Simulation summary

Within hybrid DFT (HSE06), Sn2Hg2Se3Te [R3m] is found to have a calculated band gap of 0.00 eV. Within hybrid DFT (HSE06), NaLiLuSbS4 [P2/m, no. 10] is found to have a volume of 21.1 Å³/atom. MgLaNi2P2 [P-3m1, no. 164] was studied in OFR2, where its volume equals 15.8 Å³/atom. Within DFT (r2SCAN), ScWMo4 [C2/m, no. 12] (under uniaxial strain of -1% in the [001] direction) is found to have a density of states within about 0.2 eV of the Fermi level of 0.620 states/eV per atom, an energy relative to the unstrained cell of 1.719 meV/atom and a uniaxial stress, positive in tension of -3.280 GPa. Within DFT (PBEsol), Co7Ag [Fmm2] (+3% biaxial strain in the (001) plane) (remark: doubtful) is found to have an energy relative to the unstrained cell of 21.50 meV/atom. Ce2HfO6 [P-3m1] (-3% uniaxial strain along [0001]) was studied in DFT-LDA (remark: doubtful), where its mean electron mass equals 3.69 m_e. V2WNb2 [R-3m, no. 166] (in the V2WMn2 lattice) was studied in MACE-MPA-0 (machine-learned potential), where its bulk modulus equals 407 GPa. Hg4ZnSe2Te3 [R3m, no. 160] (strained +1.5% in shear between [0001] and [1-100]) was studied in DFT-LDA, where its energy relative to the unstrained cell equals 0.280 meV/atom and its shear stress equals 0.194 GPa. Zr3Nb3Ir2 [Pmm2, no. 25] (strained +1.12% in shear between [100] and [001]) was studied in hybrid DFT (HSE06), where its calculated band gap equals 0.00 eV. Within SOGGA, Ba3Sc2Cr2As2O5 [I4/mmm] (remark: doubtful: it includes the strain energy of another functional's geometry) is found to have an energy of formation of -2.25 eV/atom. Within PBEsol+DMFT, PtCoSn [C2/m] is found to have a calculated band gap of 0.00 eV. Within hybrid DFT (HSE06), MgZnIn2 [R-3m] is found to have a volume of 22.3 Å³/atom. Zr4WMn5 [P4/mmm, no. 123] (in the Ti4WMn5 lattice) was studied in PBEsol+DMFT, where its largest lasting moment of a d shell in the paramagnet equals 0.408 μB, its largest instantaneous moment of a d shell equals 1.849 μB and its mass enhancement of the quasiparticles equals 1.334. Within rev-vdW-DF2, Hf2TaSe4Te2 [C2/m, no. 12] (strained +1.5% in shear between [010] and [001]) is found to have a density of states within about 0.2 eV of the Fermi level of 0.402 states/eV per atom, an energy relative to the unstrained cell of 0.570 meV/atom and a shear stress of 0.478 GPa. Sn3Si2GeN8 [Cm, no. 8] (under 10 GPa pressure) was studied in LAK, where its hole mass (harmonic mean over directions) equals 0.749 m_e. WMo2CrC4 [Pmm2, no. 25] (ordered, space group Pmm2, 22% unlike pairs) was studied in TM (remark: doubtful: it includes the strain energy of another functional's geometry), where its energy relative to the Pmm2 order with 44% unlike pairs equals 0.538 meV/atom. Ca2GeS4 [P21/m] was studied in hybrid DFT (HSE06), where its lattice constant a equals 6.562 Å, its lattice constant b equals 6.685 Å, its lattice constant c equals 7.739 Å, its density equals 2.881 g/cm³, its mean distance to the nearest neighbour equals 2.378 Å and its β of the conventional cell equals 107.4 °. As measured, Ca2GeS4 (orthorhombic, Pnma) has a density of 2.58 g/cm³. TiWPt2Si2 [P21/m, no. 11] was studied in DFT (r2SCAN), where its mean distance from the Pt site to its 4 nearest neighbours equals 2.424 Å. InGa2Se4 [P-42m, no. 111] was studied in BEEF-vdW, where its density of states within about 0.2 eV of the Fermi level equals 0.351 states/eV per atom. Within GFN1-xTB (tight binding), InBi4Se7 [P-3m1] is found to have a bulk modulus of 45 GPa. Ba3V2O8 [R-3m, no. 166] (+2% (0001) biaxial strain, out-of-plane dimension fixed) was studied in PET-OMat-S (machine-learned potential), where its energy relative to the unstrained cell equals 5.542 meV/atom and its mean in-plane stress, positive in tension equals 2.551 GPa. Within DFT-LDA, Al5P2As2Sb [R3m, no. 160] is found to have a volume of 22.8 Å³/atom. Within HSE06+D3(BJ), C5H6O2 [P21/c] (at 1.5 GPa) is found to have a calculated smallest direct gap of 3.990 eV. C10H14O4Pt [P-1] was studied in rVV10, where its lowest optical phonon at the zone centre (negative if imaginary) equals 60.52 cm⁻¹.